Computed values

scalar-relativistic r2SCAN gives the rhodium–barium neutral-atom pair in isolation (lowest electronic state identified) a HOMO level at 1.4 Å separation of -2.66 eV, a HOMO level at 1.5 Å separation of -2.65 eV, a HOMO level at 1.6 Å separation of -2.66 eV, a HOMO level at 1.8 Å separation of -2.75 eV, a HOMO level at 2 Å separation of -2.90 eV and a HOMO level at 2.2 Å separation of -3.04 eV.
LDA predicts that antipolar orthorhombic (Pbca) HfO2 doped with 6.25 cat.% Si (+3% biaxial strain relative to the polar phase's (111) plane, lowest-energy orientation for this phase, one Hf30Si2O64 SQS cell) (remark: not checked against measurements) has a smallest of the three pseudocubic lattice parameters of 5.016 Å, an intermediate pseudocubic lattice constant of 5.044 Å and a largest pseudocubic lattice parameter of 5.208 Å.
DD-r2SCAN predicts that a nitrogen–silicon divacancy (Va(N)–Va(Si)) in β-Si3N4 (N site, CN = 3 (Si), d_avg = 1.73 Å, M = 0 μB (q = -1), 1 μB (q = -2), metastable at q = -1) (remark: a lower electronic state was found; one charge is never the lowest (negative U)) has a transition level ε(-/2-) measured from the VBM of 0.85 eV and a transition level ε(-/2-) measured down from the CBM of 6.10 eV.
HSE06 gives missing O atom near the interface of amorphous HfO2 with amorphous InGa3Zn2O8 (layer: amorphous InGa3Zn2O8, distance from interface 1: 5.0 Å, bonded atoms: 2 Ga + 1 Zn) (remark: one site in one model; includes a wider rearrangement of the stack; a lower structure may be missing; this method missed its lab check) an effective correlation energy U_eff at charge state +1 of -2.07 eV.
r²SCAN predicts that H_i in a-Ga-Zn-O (Ga:Zn = 1:5) (structure 4, 150 atoms per cell, E_F = E_C, μ = ½E(H2)) (remark: a learned potential made the glass; the activation energy is too high, to judge by measurements) has an E_f + E_m (lowest formation energy, long-range migration barrier), q = +1 of 0.07 eV.
PBEsol + Boltzmann transport predicts that gamma-TiCu (P4/nmm, tetragonal) (remark: the same calculation in r2SCAN missed its lab check) has an electrical resistivity due to phonon scattering at 673 K, current along a of 36.3 μΩ·cm, a phonon-limited electrical resistivity along c at 673 K of 48.8 μΩ·cm and a directionally averaged electron-phonon resistivity at 673 K of 39.7 μΩ·cm.
LDA predicts that wurtzite GaN with Yb on 25% of the cation sites (stress-free, one quasi-random Ga36Yb12N48 cell, single domain) (remark: the same calculation in r2SCAN+rVV10 missed its lab check) has a piezoelectric modulus d33 of 11.0 pm/V, a piezoelectric modulus d31 of -4.7 pm/V, a piezoelectric modulus d15 of -4.3 pm/V and an effective thin-film piezoelectric constant d33,f, clamped in plane, along c of 6.44 pm/V.
transition-state theory on rev-vdW-DF2//r2SCAN+rVV10 predicts that the reaction HfCl4 → HfCl3* + Cl* at a full inhibitor layer of butanethiol (bound by BuSH → C4H9* + S* + ½ H2; 2.7 per nm²) on bare tungsten(110) (1.48 nm² surface unit cell, gas-phase pressure of 10 Pa) (remark: not checked against measurements; from a constrained structure, not a true saddle; the inhibitors move aside, over an unknown barrier; the product can fall back, so it assumes a further step that takes 1 s; the top may be a constrained point on the way into the layer; with estimated vibrations) has a log10(net TOF / s⁻¹) at 150 °C, without competing reactions of -6.9, a log10(net TOF / s⁻¹) at 250 °C, without competing reactions of -8.2 and a log10(net TOF / s⁻¹) at 350 °C, without competing reactions of -9.1.
r2SCAN+rVV10//rev-vdW-DF2 gives CHNC adsorbed on Ni(111) (remark: the same calculation in rev-vdW-DF2 missed its lab check) an energy of formation from CH4(g), NH3(g) and H2(g) of 4.32 eV.
r2SCAN+rVV10//rev-vdW-DF2 gives decomposition of adsorbed CH3C(C)CHC(C)CH2 to adsorbed CH3C(C)CH and adsorbed CH2CC on the Ru(10-15) surface (remark: not checked against measurements) a reaction energy at infinite separation of the adsorbed species of 0.21 eV.
ωB97M-V//r2SCAN+rVV10 gives the reaction O-H* + MoO2Br2 → O-MoO2Br* + HBr on amorphous HfO2 with 6.7 OH per nm² (1.19 nm² cell) (remark: not checked against measurements; one patch of a glass that a learned potential made) a reaction energy before product desorption, relative to the separated reactants of -1.40 eV, a reaction energy including product desorption, relative to the separated reactants of -1.18 eV and a byproduct desorption energy, E_des of 0.23 eV.
RPBE//rev-vdW-DF2 predicts that the reaction Mo(EtCp)* + O* → Mo(cyclo[C(CH2CH2)CHCHCHCH])* + OH* on Mo(110) has a transition-state energy relative to the separately adsorbed reactants of 2.06 eV.
DD-r2SCAN gives a Pt-on-Hf substitution in HfZrO4 (Pc, monoclinic) (spin-polarized, total moment 0 μB at charge state -2 and 1 μB at charge state -3, not the lowest-energy structure but a metastable one at charge state -2) (remark: it has rearranged away from the named sites; one charge is never the lowest (negative U); such barriers missed their lab check, and real ones can be far lower) an activation barrier for capture of an electron at charge -2, Marcus model of 0.00 eV.
GGA-PBEsol gives GaN:Sc (25 cat%), layered hexagonal structure with the layers fixed flat (lattice-matched in plane to wurtzite (0001), biaxially strained by +3%, one SQS supercell (Ga36Sc12N48)) (remark: not checked against measurements) a lattice parameter a of 3.366 Å and a c-axis length of 4.662 Å.
GGA-PBEsol predicts that tetragonal (P42/nmc) Hf0.5Zr0.5O2 with Sb on 6.25% of the cation sites and compensating vacancies on 1.56% of the O sites (stress-free, one quasi-random Hf15Zr15Sb2O63 cell) (remark: not checked against measurements; the tetragonal cell is distorted, and is tetragonal only on average) has a smallest of the three pseudocubic lattice parameters of 5.080 Å, an intermediate pseudocubic lattice constant of 5.088 Å and a largest pseudocubic lattice parameter of 5.198 Å.
ωB97M-V//ωB97X-D3(BJ) gives the removal of OH from gaseous MoCl2(OH) to leave MoCl2 (remark: not checked against measurements) a bond dissociation energy (BDE) at 0 K of 4.25 eV.
PBE0-D3(BJ)//ωB97X-D3(BJ) predicts that the reaction InCl2I(g) + e⁻ → InCl2⁺(g) + I⁻(g) + e⁻ (remark: not checked against measurements) has a thermochemical threshold E_th(0 K) of 7.77 eV.
RPA@PBEsol//r2SCAN+rVV10 gives SiH4 adsorbed on α-cristobalite SiO2(101) with 4.9 NH2 per nm² (coverage 0.61 per nm², intact) (remark: not checked against measurements; the surface is metastable, as it has a lower form) a binding energy to the surface (negative if bound) of -0.14 eV.
HSE06 ΔSCF on r2SCAN geometries predicts that a Ga atom (neighbours O at 1.83, 1.84 and 1.84 Å; H at 1.71 Å; nearest metal Ga at 3.06 Å; 1.71 Å from the defect) at an O vacancy holding two H (charge +2; as one H on metal and a hydroxyl; the missing O was bonded to 2 Ga and 1 Zn; nearest metals Ga at 1.8 Å, Ga at 1.9 Å, Zn at 2.5 Å, Zn at 3.9 Å and Ga at 3.9 Å) in amorphous InGaZnO4 (remark: not checked against measurements; a learned potential made the glass; without the cell's charged background, about 0.2 eV higher per unit of positive charge) has a Ga 2p XPS binding energy shift vs. the mean over Ga atoms in the defect-free film of 0.76 eV.
rev-vdW-DF2 gives the transition state for H diffusion into Ni/Si-terminated NiSi(111) (axes b < a < c, the most weakly bound atom of an adsorbed layer of 10.4 H atoms/nm² (8 per cell), with the others left on the surface, between its most stable site on the surface and that up to 2.15 Å deep) a height of H relative to the top atomic plane of the clean surface of -0.31 Å, a shortest d(H–Ni) of 1.60 Å, a shortest d(H–Si) of 1.96 Å, a shortest distance from this hydrogen atom to another hydrogen atom of the layer of 2.05 Å and a net Bader charge of H of -0.21 e.
DD-RSH-CAM predicts that a Si-on-Zr substitution in monoclinic ZrO2 (remark: a charge may not be stable) has an acceptor ionization energy (0/-) of 5.37 eV, a transition level ε(0/-) measured down from the CBM of 0.92 eV, a transition level ε(-/2-) measured from the VBM of 5.57 eV and a transition level ε(-/2-) measured down from the CBM of 0.72 eV.
HSE06 (partly with r2SCAN force constants) + T-matrix and Boltzmann transport gives a C-on-Ga substitution in zinc blende GaAs (neutral charge state, 1 unpaired electron, defect concentration 1 × 10²⁰ cm⁻³) (remark: the same calculation in r2SCAN missed its lab check; leaves out scattering by the defect's spin or reorientation; the change in the bonds probably reaches beyond the atoms calculated; from a small supercell, whose images affect the defect strongly) a mean defect scattering rate of 0.5 THz phonons of 0.047 ns⁻¹, a mean defect scattering rate of 1 THz phonons of 0.89 ns⁻¹, a mean defect scattering rate of 1.5 THz phonons of 6.5 ns⁻¹, a mean defect scattering rate of 2 THz phonons of 30 ns⁻¹, a mean defect scattering rate of 3 THz phonons of 64 ns⁻¹ and a mean defect scattering rate of 4 THz phonons of 32 ns⁻¹.
rev-vdW-DF2//r2SCAN+rVV10 predicts that 1,3-dimethylimidazol-2-ylidene adsorbed on bare Cu2O(111) (0.81 intact molecules per nm²) (remark: at best metastable, as a reacted form is lower in r2SCAN+rVV10) has a binding energy to the surface (negative if bound) of -2.45 eV.
r2SCAN+rVV10 gives the etch step (*Ge)(*GeCl)(*Si)SiCl + Cl(g) → (*Ge)(*Si)SiCl2 + *GeCl• (Cl• breaking the Si-Ge dimer bond, from the Si side) on Si0.5Ge0.5(100)-(2×1) slab with every dimer atom bonded to a single Cl (1.22 nm² slab cell) (remark: not checked against measurements; one random arrangement of the alloy; without the halogen atom's spin-orbit coupling) a pre-reaction adsorption energy, negative for a bound state of -0.26 eV and a reaction energy referenced to the separated reactants of -1.91 eV.